DFT results

wurtzite GaN, Se_N defect; r2SCAN with HSE06 band edges + a hydrogenic model with r2SCAN's band mass (remark: the host's gap may be too narrow; this method missed its lab check); transition level above valence band (+1/0): 3.19 eV; transition level below conduction band (+1/0): 0.03 eV
beta-Si3N4, Ti_Si defect; HSE06 (remark: this method missed its lab check on levels); emission width at 300 K (hole capture at charge -1): 0.68 eV
Si(100)-p(2×2) (clean, buckled dimers), C atom (bonded to O and 2 C, and to Si of the surface) of intact adsorbed acetylacetone (enol), coverage 0.85 per nm²; PBEsol ΔSCF on r2SCAN+rVV10 geometries (remark: at best metastable, as a reacted form is lower); core-level C 1s binding energy (from the vacuum level of the adsorbate-free surface, calibrated to one measured line): 290.70 eV
reaction iPr-amd* → CH3CH(CH3)NC(CH2)NCH(CH3)CH3* + H* on Si-terminated NiSi2(111), iPr-amd: N,N'-diisopropylacetamidinate; optB88-vdW//rev-vdW-DF2 (remark: the same calculation in rev-vdW-DF2 missed its lab check); activation barrier from the adsorbed reactant: 0.87 eV
amorphous indium gallium zinc oxide with an atomic ratio of In:Ga:Zn = 4:2:3, Zn atom (bonded to 4 O; 3.91 Å from the defect) at interstitial H (charge +1; as a hydroxyl; nearest metals Zn at 2.3 Å, Zn at 2.4 Å, Zn at 2.4 Å, In at 2.5 Å and Ga at 3.0 Å); r2SCAN (remark: such values missed their lab check; a learned potential made the glass); quadrupole coupling C_Q of ⁶⁷Zn: -18.4 MHz; field-gradient asymmetry η: 0.70
bcc Mo(100) with a thin Si3N4 capping layer made by melt-quenching, layer of 48 atoms per nm², mean of 2 samples, 159 Å² surface cell; r2SCAN (remark: not checked against measurements; a learned potential made the layer; the bare face reconstructs in this cell); fraction of reflected electrons that keep their in-plane wavevector: 0.42; fraction of electrons reflected into another band: 0.41
gas-phase dissociation GaMe2(nBu)⁺ → GaMe2⁺ + nBu; ωB97M-V//ωB97X-D3(BJ) (remark: not checked against measurements); dissociation energy at 0 K: 0.99 eV
t-Hf0.5Zr0.5O2:Ba (P42/nmc) with 3.12% Ba on the cation sublattice and 1.56% charge-compensating V_O on the O sublattice, clamped to the polar phase's (001) plane at +1% biaxial strain, in its own lowest orientation, one quasi-random Zr16Hf15BaO63 cell; r2SCAN+rVV10 (remark: this method missed its lab check; the tetragonal cell is distorted, and is tetragonal only on average); mean static permittivity (at fixed strain): 39.3; static permittivity normal to the film (at fixed strain, with its fourfold axis in the film's plane): 49.1; lowest principal static permittivity (at fixed strain): 24.4; middle principal static permittivity (at fixed strain): 38.0; highest principal static permittivity (at fixed strain): 55.7
Hf0.5Zr0.5O2 with the monoclinic P21/c structure, Dy acceptors on 6.25% of the cation sublattice, O-site vacancies (1.56%) providing charge compensation, stress-free, one quasi-random Hf15Zr15Dy2O63 cell; r2SCAN+rVV10; mean Born effective charge of Dy: 3.92 e; mean Born effective charge of Hf: 5.14 e; mean Born effective charge of Zr: 5.23 e; mean Born effective charge of O: -2.59 e
the gas-phase dissociative electron attachment e⁻ + Zr(CH2tBu)Cl3 → Zr(CH2tBu)Cl2⁻ + Cl; ωB97M-V//ωB97X-D3(BJ) (remark: not checked against measurements; a ground state's spin is unsure); thermochemical threshold energy at 0 K: 3.98 eV
Rh(acac) + SiH2Cl2 → RhH(SiHCl2)(acac) (oxidative addition, gas phase), acac: acetylacetonate; PW6B95-D3(BJ)//ωB97X-D3(BJ) (remark: the same calculation in ωB97M-V missed its lab check on activation energies; a ground state's spin is unsure); transition-state enthalpy at 298 K (relative to the separated reactants, singlet path, step 2 of 2): -194.7 kJ/mol
cubic AlSb (F-43m), P_Al defect, neutral, 1e20 defects/cm³; r2SCAN + T-matrix and Boltzmann transport (remark: this method missed its lab check); mean phonon-defect scattering rate from the mass change alone (0.5 THz): 7.3e-05 ns⁻¹; mean phonon-defect scattering rate from the mass change alone (1 THz): 0.0015 ns⁻¹; mean phonon-defect scattering rate from the mass change alone (1.5 THz): 0.016 ns⁻¹; mean phonon-defect scattering rate from the mass change alone (2 THz): 0.084 ns⁻¹; mean phonon-defect scattering rate from the mass change alone (3 THz): 0.090 ns⁻¹
unsupported (011) nanosheet comprising 8 cationic layers of m-HfO2 (P21/c), with 1 NH3 taken up on each face per 37 Å² cell; one-shot HSE06 on r2SCAN+rVV10 orbitals and geometries (remark: not checked against measurements; sensitive to the arrangement of H); change in ionisation energy from the bare film (from the bulk band edge, mean of both faces): -0.20 eV
polar orthorhombic (Pca21) HfO2 with Y on 12.5% of the cation sites and compensating vacancies on 3.12% of the O sites, (001) film at 0% biaxial strain, one quasi-random Hf28Y4O62 cell, single domain, axis 1 the long one and 3 along the polarization as counted from fluorite; r2SCAN+rVV10 (remark: not checked against measurements); elastic constant C44: 81 GPa; elastic constant C55: 65 GPa; elastic constant C66: 108 GPa
B1 MgO, H_i defect, charge -1, no free-carrier scattering, 1e20 defects/cm³, 300 K, relaxation-time approximation; HSE06 (partly with r2SCAN force constants) + T-matrix and Boltzmann transport (remark: the same calculation in r2SCAN missed its lab check on dopants that give free carriers; the defect's scattering is probably a little low); phonon frequency (below which 50% of the heat is carried): 5.9 THz; phonon mean free path (below which 50% of the heat is carried): 31 nm
gas-phase reaction TeCl(NCO) → TeCl + NCO; PBE0-D3(BJ) (remark: not checked against measurements; spin-orbit coupling is treated only roughly); bond dissociation enthalpy at 298 K: 242.8 kJ/mol; reaction entropy at 298 K and 1 bar: 131 J/(mol K)
N on O's site in amorphous InGaZnO4, at an O site originally bonded to Ga at 1.85 Å, Ga at 1.86 Å, Zn at 2.11 Å; HISS (remark: a learned potential made the glass; not checked against measurements, and a related check on crystals missed; one site in one model); reaction energy of filling the O vacancy (negative if favourable) (from ½N2, charge 0 when empty and -1 when filled, Fermi level at the conduction band minimum): -0.31 eV; reaction energy of filling the O vacancy (negative if favourable) (from ½N2, charge +2 when empty and -1 when filled, Fermi level at the conduction band minimum): -1.08 eV
CuAu-ordered AlGaAs2, Bi_Ga defect, an ordered alloy; DD-RSH-CAM; emission width at 300 K (electron capture at charge +1): 0.22 eV
H-precovered Ru(0001) (7.9 × 10¹⁴ H cm⁻²): H2* → 2 H*, 1.02 nm² cell; r2SCAN+rVV10//rev-vdW-DF2 (remark: the same calculation in rev-vdW-DF2 missed its lab check on clean surfaces' barriers); activation barrier from the adsorbed reactant: 0.13 eV; reverse activation barrier from the separately adsorbed products: 0.84 eV; energy of the transition state relative to the gas-phase reactant: -0.55 eV; energy of the transition state less that on the clean surface, both relative to the gas: 0.12 eV
binding of H2NSO3⁻ to [Ti(OH)4(H2O)2] in water with uptake of one H⁺ to form [Ti(H2NSO3)(OH)3(H2O)2] and H2O, ligand, in any protonation state: sulfamate; PBE0-D3(BJ)/SMD//B3LYP-D4 with 12 explicit outer waters (remark: not checked against measurements, and ωB97M-V/SMD's mean absolute error on binding constants is 1.8 log units); log10 of the equilibrium constant at 25 °C: 6.9
β-Ga2O3, Cu_Ga defect, charge -1, spin 1/2, on the Ga site with 6 O at a mean 2.00 Å, about C1 symmetry; DD-PBE0 on HSE06 geometries; net spin on all the Cu atoms: 0.81 electrons; net spin on all the Ga atoms: 0.01 electrons; net spin on all the O atoms: 0.19 electrons
non-crystalline Al2O3 with 7.2 surface OH groups per square nanometer, isopropoxodimethylaluminium adsorbed, 1.11 nm² cell, gas at 10 Pa; transition-state theory on rev-vdW-DF2//r2SCAN+rVV10 (remark: not checked against measurements; includes a surface proton's move; one patch of a glass that a learned potential made; the slab has a lower form); log10 of the equilibrium fractional coverage by the intact molecule, ignoring reactions (250 °C): 0.0
HBr/m-ZrO2(-111) at a coverage of 10.5 HBr per nm², starting from the clean surface, removal of one surface atom as ZrBr4(g), 1.33 nm² cell; rev-vdW-DF2//r2SCAN+rVV10 (remark: not checked against measurements; a rebuilt layer, which a real surface needn't reach; an upper bound); removal energy (at the easiest site found, with any ligands taken from the surface): 1.20 eV
amorphous SiO2 with 4.1 OH per nm², reaction Mo(CO)6 → Mo(CO)5* + CO at a full inhibitor layer of 2,2,6,6-tetramethyl-3,5-heptanedione (enol) (bound by Hthd + OH* → C11H19O2* + H2O; 1.4 per nm²), less one molecule per cell,, 1.45 nm² cell; HSE06-D3(BJ)//r2SCAN+rVV10 (remark: not checked against measurements; one patch of a glass that a learned potential made; the slab has a lower form); reaction energy (from the separated reactants to the adsorbed products): -0.08 eV; reaction energy (from the separated reactants to the separated products): 0.23 eV
amorphous indium gallium zinc oxide with an atomic ratio of In:Ga:Zn = 1:1:4, O atom (bonded to 2 Ga and 1 Zn; 3.04 Å from the defect) at an O vacancy holding one H (charge -1; as H on metal; the missing O was bonded to 1 Ga and 2 Zn; nearest metals Zn at 1.6 Å, Zn at 1.7 Å, Zn at 2.1 Å, Zn at 2.2 Å and Zn at 3.3 Å); r2SCAN (remark: not checked against measurements; a learned potential made the glass; it may ionize in a larger cell; metals trap two of the electrons, and in HSE06 such forms are almost never as stable as charge +1; includes a lasting rearrangement of the glass; without the cell's charged background, about 0.2 eV higher per unit of positive charge; with the core hole its sign may differ); initial-state O 1s binding-energy shift (relative to its element's mean in the defect-free film): 0.13 eV; initial-state O 1s binding-energy shift (relative to the same atom without the defect): -0.01 eV
Be-doped zinc-blende ZnO (16.7% of cations replaced), stress-free, one quasi-random Zn40Be8O48 cell; r2SCAN (remark: not checked against measurements); lattice constant a: 4.420 Å
gaseous BeO⁻, doublet, anion of: beryllium monoxide; ωB97X-D3(BJ); Hirshfeld charge on the Be atom: -0.25 e; Hirshfeld charge on the O atom: -0.75 e; Hirshfeld spin population on the Be atom: 1.00; Hirshfeld spin population on the O atom: 0.00
Cu2O (Pn-3m), Ca on Cu's site; r2SCAN with HSE06 band edges (remark: a further charge may be stable; this method missed its lab check); highest stable charge: 1 e; lowest stable charge: 0.00 e
gaseous [CuCl]2, name: copper monochloride dimer; binary-encounter-Bethe (BEB) theory on Hartree-Fock orbitals with an ωB97M-V threshold (remark: not checked against measurements; Hartree-Fock's electronic state may differ from DFT's); electron-impact ionization rate coefficient (Maxwellian electrons, kT = 2 eV): 2.1e-16 m³/s; electron-impact ionization rate coefficient (Maxwellian electrons, kT = 3 eV): 1.8e-15 m³/s; electron-impact ionization rate coefficient (Maxwellian electrons, kT = 5 eV): 1.2e-14 m³/s; electron-impact ionization rate coefficient (Maxwellian electrons, kT = 10 eV): 6.8e-14 m³/s
aqueous conversion of [RuO2F(OH)2]⁻ (trigonal bipyramidal, singlet) to [RuO2F(OH)2(H2O)]⁻ (octahedral, triplet), balanced by liquid water; ωB97M-V/SMD//B3LYP-D4 with 12 explicit outer waters and a learned potential's vibrations (remark: not checked against measurements; unsure by about 10 kJ/mol; a closed shell was kept, though an open one is lower); standard Gibbs energy change at 25 °C: 23.0 kJ/mol
the reaction Rh(CH2CHCH2)3* → Rh(CH2CHCH2)2(CH2CCH2)* + H* on Si-terminated MnP-type RhSi(011) (axes b < a < c); harmonic transition-state theory on optB88-vdW//rev-vdW-DF2 (remark: the same calculation in rev-vdW-DF2 missed its lab check on barriers); log10 of the forward rate constant in s⁻¹ (200 °C): 5.0; log10 of the forward rate constant in s⁻¹ (300 °C): 6.5; log10 of the forward rate constant in s⁻¹ (400 °C): 7.5; log10 of the backward rate constant in s⁻¹ (300 °C, per site at unit coverages): -3.8; log10 of the reaction probability per collision from the gas (300 °C): -0.1
180° domain wall on the (010) plane of Pca2_1 Hf0.5Zr0.5O2, with the tetragonal pattern kept and the polar layers shifted by half a cell, cations ordered in planes that alternate along c, at +1% biaxial strain across the polar axis; r2SCAN+rVV10 (remark: not checked against measurements); wall energy: 309.1 mJ/m²; barrier for the whole wall to move one step (with oxygen staying in its cation tetrahedron): 55.4 mJ/m²; field that removes the barrier for the whole wall to move at 0 K (with oxygen staying in its cation tetrahedron): 3.1 MV/cm; change in polarization across the wall (with oxygen staying in its cation tetrahedron): 100.6 μC/cm²; expansion across the wall: 8 pm